DFT results

Formula	Space group	System	Functional	Remark	CBM depth below vacuum [eV]
trigonal barium zirconium titanium oxide (Ba3Zr2TiO9)	P-3m1	(10-12) facet, terminated by half a plane of O over Ba3Zr2TiO3, from the bulk band edges	DFT (r2SCAN)	-	3.25
triclinic copper scandium oxide (Cu5Sc5O13)	P1	(100) facet, terminated by O over Sc, from the bulk band edges	hybrid DFT (HSE06)	-	5.98
tetragonal lead tin telluride (Pb3SnTe4)	P4/mmm	(001) facet, terminated by PbTe over PbTe and PbTe, from the bulk band edges	r2SCAN+rVV10	-	3.66
RbGd2CuS4	Cmcm	(001) surface, ending in S over Gd, from the bulk band edges	hybrid DFT (HSE06)	-	3.68
orthorhombic Cu3VTe2Se2(021) slab	Cmm2	terminated by V over Se, from the bulk band edges	hybrid DFT (HSE06)	-	3.01
rhombohedral strontium orthoborate(10-11) slab	R-3c	terminated by O over SrBO, from the bulk band edges	hybrid DFT (HSE06)	-	-1.44
fersmite (calcium metaniobate)	-	(100) facet, terminated by half a plane of Ca over O, from the bulk band edges	DFT (r2SCAN)	-	-0.26
monoclinic cobalt dioxide(001) slab	C2/m	terminated by O over Co, from the bulk band edges	r2SCAN+U+rVV10	-	7.17
monoclinic AgGaTeSe(11-1) slab	Cc	terminated by Ag over Se, from the bulk band edges	r2SCAN+rVV10	-	4.37
Mn2Si(P2O7)2	C2/c	(001) surface, ending in O over O and P, from the bulk band edges	r2SCAN+U	-	3.27
tetragonal barium dysprosium palladium oxide (BaDy2PdO5)	P4/mbm	(001) facet, terminated by half a plane of O over BaPd, from the bulk band edges	hybrid DFT (HSE06)	4f levels left out	2.48
CaAl2Si2-type BaCd2As2(10-12) slab	-	terminated by As over Cd, from the bulk band edges	r2SCAN+rVV10	-	3.52